Formula & Space group & System & Theory & Result \\
\hline
trigonal HfPtS3Te & P3m1 & +4.5% [0001] uniaxial strain & HSE12s & onset of strong absorption (10 per μm) 1.916 eV; refractive index at 193 nm 2.790; extinction coefficient at 193 nm 1.738 \\
monoclinic magnesium metavanadate & C2/m & - & HSE & onset of strong absorption (10 per μm) 4.576 eV; reflectance at 589 nm 12.69 %; refractive index at 589 nm 2.106; extinction coefficient at 589 nm 0.000; refractive index at 193 nm 2.158; extinction coefficient at 193 nm 1.077 \\